- Y4Pd3Ga (space group Pmm2): r2SCAN, intrinsic part, bands filled at 300 K σSH (r2SCAN, spin ∥ spin current) 73 ħ/e S/cm, intrinsic spin Hall conductivity calculated with r²SCAN 18 ħ/e S/cm
- orthorhombic TiTa4B6 (space group No. 65): r2SCAN, intrinsic part, bands filled at 300 K σSH (r2SCAN, spin ∥ spin current) 147 ħ/e S/cm, intrinsic spin Hall conductivity calculated with r²SCAN -957 ħ/e S/cm
- tetragonal ScTa4C4 (space group No. 87): r2SCAN, intrinsic part, bands filled at 300 K σSH (r2SCAN, spin ∥ spin current) 302 ħ/e S/cm, intrinsic spin Hall conductivity calculated with r²SCAN -540 ħ/e S/cm
- Ta4C2N (space group R-3m): r2SCAN, intrinsic part, bands filled at 300 K σSH (r2SCAN, spin ∥ spin current) 135 ħ/e S/cm, intrinsic spin Hall conductivity calculated with r²SCAN -754 ħ/e S/cm
- tetragonal Y2MgPd2 (space group No. 127): r2SCAN, intrinsic part, bands filled at 300 K (remark: two meshes differ by 29) σSH (r2SCAN, spin ∥ spin current) 29 ħ/e S/cm
- Pd4ZnAl3 (space group R-3m): r2SCAN, intrinsic part, bands filled at 300 K σSH (r2SCAN, spin ∥ spin current) 25 ħ/e S/cm, intrinsic spin Hall conductivity calculated with r²SCAN 6 ħ/e S/cm
- monoclinic Zr5N2 (space group No. 15): r2SCAN, intrinsic part, bands filled at 300 K σSH (r2SCAN, spin ∥ spin current) 55 ħ/e S/cm, intrinsic spin Hall conductivity calculated with r²SCAN -69 ħ/e S/cm
- monoclinic Ti4Se (space group No. 13): r2SCAN, intrinsic part, bands filled at 300 K σSH (r2SCAN, spin ∥ spin current) 33 ħ/e S/cm, intrinsic spin Hall conductivity calculated with r²SCAN -38 ħ/e S/cm
- monoclinic Nb2PdS5 (space group No. 12): r2SCAN, intrinsic part, bands filled at 300 K σSH (r2SCAN, spin ∥ spin current) 55 ħ/e S/cm, intrinsic spin Hall conductivity calculated with r²SCAN -5 ħ/e S/cm
- epsilon-Hf3N2: r2SCAN, intrinsic part, bands filled at 300 K σSH (r2SCAN, spin ∥ spin current) 120 ħ/e S/cm, intrinsic spin Hall conductivity calculated with r²SCAN -365 ħ/e S/cm
- tetragonal LiLa2Ir4Ge3 (space group No. 115): r2SCAN, intrinsic part, bands filled at 300 K σSH (r2SCAN, spin ∥ spin current) 146 ħ/e S/cm, intrinsic spin Hall conductivity calculated with r²SCAN 247 ħ/e S/cm
- cubic HfZn (space group No. 221): r2SCAN, intrinsic part, bands filled at 300 K σSH (r2SCAN, spin ∥ spin current) 0 ħ/e S/cm, intrinsic spin Hall conductivity calculated with r²SCAN -350 ħ/e S/cm
- HfPtSi (space group Pnma): r2SCAN, intrinsic part, bands filled at 300 K σSH (r2SCAN, spin ∥ spin current) 122 ħ/e S/cm, intrinsic spin Hall conductivity calculated with r²SCAN 114 ħ/e S/cm
- Zr3Ta2C5 (space group C2/m): r2SCAN, intrinsic part, bands filled at 300 K σSH (r2SCAN, spin ∥ spin current) 94 ħ/e S/cm, intrinsic spin Hall conductivity calculated with r²SCAN -104 ħ/e S/cm
- orthorhombic Hf2AlGe3 (space group No. 38): r2SCAN, intrinsic part, bands filled at 300 K σSH (r2SCAN, spin ∥ spin current) 132 ħ/e S/cm, intrinsic spin Hall conductivity calculated with r²SCAN -532 ħ/e S/cm
- orthorhombic Pa2Pt (space group No. 69): r2SCAN, intrinsic part, bands filled at 300 K σSH (r2SCAN, spin ∥ spin current) 441 ħ/e S/cm, intrinsic spin Hall conductivity calculated with r²SCAN 332 ħ/e S/cm
- LiSb4Se7 (space group P-3m1): r2SCAN, intrinsic part, bands filled at 300 K σSH (r2SCAN, spin ∥ spin current) 5 ħ/e S/cm, intrinsic spin Hall conductivity calculated with r²SCAN 46 ħ/e S/cm
- LaRuGe3 (space group I4mm): r2SCAN, intrinsic part, bands filled at 300 K σSH (r2SCAN, spin ∥ spin current) 129 ħ/e S/cm, intrinsic spin Hall conductivity calculated with r²SCAN 81 ħ/e S/cm
- hexagonal Re2C (space group No. 194): r2SCAN, intrinsic part, bands filled at 300 K σSH (r2SCAN, spin ∥ spin current) 34 ħ/e S/cm, intrinsic spin Hall conductivity calculated with r²SCAN -165 ħ/e S/cm
- Pd2Si (space group P-62m): r2SCAN, intrinsic part, bands filled at 300 K σSH (r2SCAN, spin ∥ spin current) 270 ħ/e S/cm, intrinsic spin Hall conductivity calculated with r²SCAN -98 ħ/e S/cm
- tetragonal Nb5Se4 (space group No. 87): r2SCAN, intrinsic part, bands filled at 300 K σSH (r2SCAN, spin ∥ spin current) 145 ħ/e S/cm, intrinsic spin Hall conductivity calculated with r²SCAN -81 ħ/e S/cm
- hexagonal rhenium diboride (space group No. 194): r2SCAN, intrinsic part, bands filled at 300 K σSH (r2SCAN, spin ∥ spin current) 64 ħ/e S/cm, intrinsic spin Hall conductivity calculated with r²SCAN 95 ħ/e S/cm
- tetragonal ZrTaN (space group No. 129): r2SCAN, intrinsic part, bands filled at 300 K (remark: two meshes differ by 15) σSH (r2SCAN, spin ∥ spin current) 30 ħ/e S/cm
- V2GaC (space group P63/mmc): r2SCAN, intrinsic part, bands filled at 300 K σSH (r2SCAN, spin ∥ spin current) 27 ħ/e S/cm, intrinsic spin Hall conductivity calculated with r²SCAN -115 ħ/e S/cm